Calculated properties

At the HSE06 level, a (0 0 1) slab of Hf2TiO6 in P42/mnm, no. 136 (18.7 Å thick film) shows a calculated lowest direct bandgap of 4.107 eV. According to r2SCAN, a (0 1 0) slab of Cd3HgS3Se in Cm, no. 8 (4.2 Å thick film) has a calculated lowest direct bandgap of 2.389 eV. At the vdW-DF3-opt2 level, a sheet of kermesite (Sb2OS2) in P-1 (1 layer) shows a calculated lowest direct bandgap of 1.833 eV. At the HSE06 level, GaAl2As3 in P63mc, no. 186 shows a calculated lowest direct bandgap of 1.869 eV.